Cs3U2O6(AsO4) (C2/c); DFT-r2SCAN; volume 20.6 Å³/atom
Rh2HfIn (P4/mmm); DFT-r2SCAN; volume 16.8 Å³/atom
Nb4GeC2As (P-6m2); DFT-r2SCAN; volume 14.4 Å³/atom
La2CoInGa (P4/mmm); DFT-r2SCAN; volume 25.7 Å³/atom
skutterudite Rh2Ge3S3; DFT-r2SCAN; volume 18.0 Å³/atom
Cu5SiSb (P4/mmm); DFT-r2SCAN; volume 14.1 Å³/atom
Ce4NiOS6 (P63mc); DFT-r2SCAN; volume 20.9 Å³/atom
HfAuZn2 (Cmcm); DFT-r2SCAN; volume 16.7 Å³/atom
Y12Co6Zn (Im-3); DFT-r2SCAN; volume 24.0 Å³/atom
Cs3Y3USe8 (R-3m); r²SCAN+rVV10; volume 34.0 Å³/atom
Zn4Ga3Al4 (Amm2); DFT-r2SCAN; volume 16.5 Å³/atom
LaRhZnGe2 (I-4m2); DFT-r2SCAN; volume 19.0 Å³/atom